Within r²SCAN, Ti<sub>4</sub>Ni<sub>3</sub>Rh (R-3m) is found to have an unscreened Drude plasma frequency ħω_p of 3.45 eV, a first (lowest) plasmon energy of 14.72 eV, a percentage of solar radiation absorbed by an opaque slab of 42 %, a VLT (10 nm film) of 33 %, a spectral width of the hyperbolic regime of 0.00 eV and an avg. Im ε<sub>inter</sub> for λ from 800 to 2500 nm of 45. Sc<sub>4</sub>Cu<sub>3</sub>Ga<sub>16</sub> (P4/mmm) was studied in r²SCAN, where its unscreened Drude plasma frequency ħω_p equals 4.18 eV, its minimum Drude plasma frequency over polarization directions equals 3.45 eV, its first (lowest) plasmon energy equals 14.47 eV, its localized surface plasmon resonance quality factor −ε<sub>1</sub>/ε<sub>2</sub> at 633 nm equals 0.22, its percentage of solar radiation absorbed by an opaque slab equals 31 % and its VLT (10 nm film) equals 13 %. Within r²SCAN, YIr<sub>3</sub>Ge<sub>2</sub> (P6/mmm) is found to have an unscreened Drude plasma frequency ħω_p of 5.43 eV, a minimum Drude plasma frequency over polarization directions of 2.93 eV, a first (lowest) plasmon energy of 18.75 eV, a percentage of solar radiation absorbed by an opaque slab of 39 %, a VLT (10 nm film) of 24 % and a spectral width of the hyperbolic regime of 0.00 eV. LaAu<sub>5</sub> (F-43m) was studied in r²SCAN, where its unscreened Drude plasma frequency ħω_p equals 3.53 eV, its first (lowest) plasmon energy equals 9.48 eV, its localized surface plasmon resonance quality factor −ε<sub>1</sub>/ε<sub>2</sub> at 633 nm equals 0.50, its percentage of solar radiation absorbed by an opaque slab equals 40 %, its VLT (10 nm film) equals 34 % and its avg. Im ε<sub>inter</sub> for λ from 800 to 2500 nm equals 38. Cu<sub>4</sub>Zn (C2/m) was studied in r²SCAN, where its unscreened Drude plasma frequency ħω_p equals 9.09 eV, its minimum Drude plasma frequency over polarization directions equals 8.97 eV, its first (lowest) plasmon energy equals 10.45 eV, its localized surface plasmon resonance quality factor −ε<sub>1</sub>/ε<sub>2</sub> at 633 nm equals 3.7, its percentage of solar radiation absorbed by an opaque slab equals 17 % and its VLT (10 nm film) equals 48 %. SrSc<sub>2</sub>Pt<sub>2</sub> (I4/mmm) was studied in r²SCAN, where its unscreened Drude plasma frequency ħω_p equals 3.06 eV, its first (lowest) plasmon energy equals 10.94 eV, its localized surface plasmon resonance quality factor −ε<sub>1</sub>/ε<sub>2</sub> at 633 nm equals 0.21, its percentage of solar radiation absorbed by an opaque slab equals 49 %, its VLT (10 nm film) equals 40 % and its spectral width of the hyperbolic regime equals 0.00 eV. Mn<sub>3</sub>Fe (Immm) was studied in r²SCAN, where its unscreened Drude plasma frequency ħω_p equals 2.99 eV, its minimum Drude plasma frequency over polarization directions equals 2.54 eV, its first (lowest) plasmon energy equals 13.67 eV, its localized surface plasmon resonance quality factor −ε<sub>1</sub>/ε<sub>2</sub> at 633 nm equals 0.03, its percentage of solar radiation absorbed by an opaque slab equals 39 % and its VLT (10 nm film) equals 15 %. VW<sub>2</sub>Ru<sub>9</sub> (P4/mmm) was studied in r²SCAN, where its unscreened Drude plasma frequency ħω_p equals 7.20 eV, its minimum Drude plasma frequency over polarization directions equals 6.81 eV, its first (lowest) plasmon energy equals 10.24 eV, its localized surface plasmon resonance quality factor −ε<sub>1</sub>/ε<sub>2</sub> at 633 nm equals 0.17, its percentage of solar radiation absorbed by an opaque slab equals 27 % and its VLT (10 nm film) equals 9 %. Within r²SCAN, Hf3Ru2 (P4/mmm) is found to have an unscreened Drude plasma frequency ħω_p of 3.49 eV, a minimum Drude plasma frequency over polarization directions of 2.48 eV, a first (lowest) plasmon energy of 13.60 eV, a percentage of solar radiation absorbed by an opaque slab of 45 %, a VLT (10 nm film) of 21 % and a spectral width of the hyperbolic regime of 0.00 eV. Ta<sub>2</sub>WRu (Fm-3m) was studied in r²SCAN, where its unscreened Drude plasma frequency ħω_p equals 3.85 eV, its first (lowest) plasmon energy equals 15.90 eV, its percentage of solar radiation absorbed by an opaque slab equals 38 %, its VLT (10 nm film) equals 10 % and its avg. Im ε<sub>inter</sub> for λ from 800 to 2500 nm equals 40. Within r²SCAN, SrCu2P2 (I4/mmm) is found to have an unscreened Drude plasma frequency ħω_p of 2.56 eV, a first (lowest) plasmon energy of 16.01 eV, a percentage of solar radiation absorbed by an opaque slab of 58 %, a VLT (10 nm film) of 34 %, a spectral width of the hyperbolic regime of 0.07 eV and an avg. Im ε<sub>inter</sub> for λ from 800 to 2500 nm of 8.9. CaRh<sub>6</sub>SiP<sub>3</sub> (P-6m2) was studied in r²SCAN, where its unscreened Drude plasma frequency ħω_p equals 3.07 eV, its minimum Drude plasma frequency over polarization directions equals 2.88 eV, its first (lowest) plasmon energy equals 20.03 eV, its percentage of solar radiation absorbed by an opaque slab equals 47 %, its VLT (10 nm film) equals 22 % and its spectral width of the hyperbolic regime equals 0.00 eV. CaIn<sub>2</sub>Bi (I-4m2) was studied in r²SCAN+rVV10, where its unscreened Drude plasma frequency ħω_p equals 4.70 eV, its minimum Drude plasma frequency over polarization directions equals 4.41 eV, its first (lowest) plasmon energy equals 12.17 eV, its localized surface plasmon resonance quality factor −ε<sub>1</sub>/ε<sub>2</sub> at 633 nm equals 0.92, its percentage of solar radiation absorbed by an opaque slab equals 27 % and its VLT (10 nm film) equals 19 %. Within r²SCAN+rVV10, Ba<sub>2</sub>LaSe<sub>3</sub> (P-3m1) is found to have an unscreened Drude plasma frequency ħω_p of 2.70 eV, a minimum Drude plasma frequency over polarization directions of 1.47 eV, a first (lowest) plasmon energy of 1.30 eV, an onset of interband transitions of 0.40 eV, a width of the transparency window above the plasmon of 0.10 eV and a percentage of solar radiation absorbed by an opaque slab of 72 %. Within r²SCAN, ScGa2Al (P4/mmm) is found to have an unscreened Drude plasma frequency ħω_p of 6.44 eV, a first (lowest) plasmon energy of 14.95 eV, a percentage of solar radiation absorbed by an opaque slab of 36 %, a VLT (10 nm film) of 9 %, a spectral width of the hyperbolic regime of 0.00 eV and an avg. Im ε<sub>inter</sub> for λ from 800 to 2500 nm of 15. Within r²SCAN, SrRhAl9 (P63/mmc) is found to have an unscreened Drude plasma frequency ħω_p of 4.04 eV, a first (lowest) plasmon energy of 15.13 eV, a localized surface plasmon resonance quality factor −ε<sub>1</sub>/ε<sub>2</sub> at 633 nm of 0.26, a percentage of solar radiation absorbed by an opaque slab of 34 %, a VLT (10 nm film) of 15 % and a spectral width of the hyperbolic regime of 0.00 eV. Sr<sub>3</sub>Pt<sub>7</sub>Al<sub>2</sub> (R-3m) was studied in r²SCAN, where its unscreened Drude plasma frequency ħω_p equals 3.33 eV, its minimum Drude plasma frequency over polarization directions equals 2.93 eV, its first (lowest) plasmon energy equals 21.48 eV, its localized surface plasmon resonance quality factor −ε<sub>1</sub>/ε<sub>2</sub> at 633 nm equals 0.26, its percentage of solar radiation absorbed by an opaque slab equals 38 % and its VLT (10 nm film) equals 25 %. Within r²SCAN, ScZr<sub>2</sub>Al<sub>2</sub> (P4/mbm) is found to have an unscreened Drude plasma frequency ħω_p of 3.48 eV, a minimum Drude plasma frequency over polarization directions of 2.33 eV, a first (lowest) plasmon energy of 15.50 eV, a percentage of solar radiation absorbed by an opaque slab of 48 %, a VLT (10 nm film) of 37 % and a spectral width of the hyperbolic regime of 0.00 eV. Sr2CaCu2 (P4/mbm) was studied in r²SCAN, where its unscreened Drude plasma frequency ħω_p equals 2.76 eV, its first (lowest) plasmon energy equals 7.01 eV, its localized surface plasmon resonance quality factor −ε<sub>1</sub>/ε<sub>2</sub> at 633 nm equals 1.1, its percentage of solar radiation absorbed by an opaque slab equals 34 %, its VLT (10 nm film) equals 46 % and its spectral width of the hyperbolic regime equals 0.00 eV. Within r²SCAN, Li<sub>3</sub>Pd<sub>4</sub>Sb (I4/mmm) is found to have an unscreened Drude plasma frequency ħω_p of 5.32 eV, a minimum Drude plasma frequency over polarization directions of 4.95 eV, a localized surface plasmon resonance quality factor −ε<sub>1</sub>/ε<sub>2</sub> at 633 nm of 0.38, a percentage of solar radiation absorbed by an opaque slab of 36 %, a VLT (10 nm film) of 32 % and a spectral width of the hyperbolic regime of 0.00 eV. HoAl3 (R-3m) was studied in r²SCAN, where its unscreened Drude plasma frequency ħω_p equals 4.01 eV, its minimum Drude plasma frequency over polarization directions equals 3.91 eV, its first (lowest) plasmon energy equals 15.14 eV, its localized surface plasmon resonance quality factor −ε<sub>1</sub>/ε<sub>2</sub> at 633 nm equals 0.01, its percentage of solar radiation absorbed by an opaque slab equals 38 % and its VLT (10 nm film) equals 15 %. ZrPd4Zn3 (R-3m) was studied in r²SCAN, where its unscreened Drude plasma frequency ħω_p equals 5.22 eV, its minimum Drude plasma frequency over polarization directions equals 4.60 eV, its first (lowest) plasmon energy equals 11.87 eV, its percentage of solar radiation absorbed by an opaque slab equals 40 %, its VLT (10 nm film) equals 28 % and its spectral width of the hyperbolic regime equals 0.00 eV. CsCl-type PdCu was studied in r²SCAN, where its unscreened Drude plasma frequency ħω_p equals 6.04 eV, its localized surface plasmon resonance quality factor −ε<sub>1</sub>/ε<sub>2</sub> at 633 nm equals 0.39, its percentage of solar radiation absorbed by an opaque slab equals 36 %, its VLT (10 nm film) equals 25 % and its avg. Im ε<sub>inter</sub> for λ from 800 to 2500 nm equals 23. Within r²SCAN, Zr<sub>6</sub>PtBi<sub>2</sub> (P-62m) is found to have an unscreened Drude plasma frequency ħω_p of 3.17 eV, a minimum Drude plasma frequency over polarization directions of 1.76 eV, a first (lowest) plasmon energy of 16.63 eV, a percentage of solar radiation absorbed by an opaque slab of 44 %, a VLT (10 nm film) of 24 % and a spectral width of the hyperbolic regime of 0.00 eV. Within r²SCAN, CaYMg<sub>2</sub> (P4/mmm) is found to have an unscreened Drude plasma frequency ħω_p of 4.16 eV, a minimum Drude plasma frequency over polarization directions of 3.71 eV, a first (lowest) plasmon energy of 10.67 eV, a localized surface plasmon resonance quality factor −ε<sub>1</sub>/ε<sub>2</sub> at 633 nm of 0.32, a percentage of solar radiation absorbed by an opaque slab of 40 % and a VLT (10 nm film) of 37 %. TaPt<sub>3</sub>Cu (C2/c) was studied in r²SCAN, where its unscreened Drude plasma frequency ħω_p equals 3.66 eV, its minimum Drude plasma frequency over polarization directions equals 2.80 eV, its percentage of solar radiation absorbed by an opaque slab equals 43 %, its VLT (10 nm film) equals 17 %, its spectral width of the hyperbolic regime equals 0.00 eV and its avg. Im ε<sub>inter</sub> for λ from 800 to 2500 nm equals 38. Within r²SCAN, Sc<sub>4</sub>NS (C2/m) is found to have an unscreened Drude plasma frequency ħω_p of 1.63 eV, a minimum Drude plasma frequency over polarization directions of 0.64 eV, a first (lowest) plasmon energy of 14.24 eV, a localized surface plasmon resonance quality factor −ε<sub>1</sub>/ε<sub>2</sub> at 633 nm of 0.13, a percentage of solar radiation absorbed by an opaque slab of 50 % and a VLT (10 nm film) of 39 %. Within r²SCAN, SrIr<sub>2</sub>Ga<sub>3</sub> (Cmcm) is found to have an unscreened Drude plasma frequency ħω_p of 3.56 eV, a minimum Drude plasma frequency over polarization directions of 3.37 eV, a first (lowest) plasmon energy of 14.50 eV, a localized surface plasmon resonance quality factor −ε<sub>1</sub>/ε<sub>2</sub> at 633 nm of 0.57, a percentage of solar radiation absorbed by an opaque slab of 41 % and a VLT (10 nm film) of 40 %. Within r²SCAN, Sc<sub>4</sub>GeAs<sub>3</sub> (Pm-3m) is found to have an unscreened Drude plasma frequency ħω_p of 3.53 eV, a first (lowest) plasmon energy of 17.10 eV, a percentage of solar radiation absorbed by an opaque slab of 56 %, a VLT (10 nm film) of 39 % and an avg. Im ε<sub>inter</sub> for λ from 800 to 2500 nm of 18. Within r²SCAN, Li<sub>4</sub>PdCd (Cmcm) is found to have an unscreened Drude plasma frequency ħω_p of 5.72 eV, a minimum Drude plasma frequency over polarization directions of 5.00 eV, a first (lowest) plasmon energy of 6.64 eV, a localized surface plasmon resonance quality factor −ε<sub>1</sub>/ε<sub>2</sub> at 633 nm of 2.3, a percentage of solar radiation absorbed by an opaque slab of 21 % and a VLT (10 nm film) of 51 %. Within r²SCAN, Mg<sub>3</sub>Cu<sub>2</sub>Zn<sub>7</sub> (R-3m) is found to have an unscreened Drude plasma frequency ħω_p of 5.41 eV, a minimum Drude plasma frequency over polarization directions of 5.12 eV, a first (lowest) plasmon energy of 12.00 eV, a localized surface plasmon resonance quality factor −ε<sub>1</sub>/ε<sub>2</sub> at 633 nm of 0.97, a percentage of solar radiation absorbed by an opaque slab of 24 % and a VLT (10 nm film) of 17 %. Within r²SCAN, YZr<sub>2</sub>In (P4/mmm) is found to have an unscreened Drude plasma frequency ħω_p of 2.87 eV, a minimum Drude plasma frequency over polarization directions of 2.76 eV, a first (lowest) plasmon energy of 14.33 eV, a localized surface plasmon resonance quality factor −ε<sub>1</sub>/ε<sub>2</sub> at 633 nm of 0.40, a percentage of solar radiation absorbed by an opaque slab of 39 % and a VLT (10 nm film) of 24 %.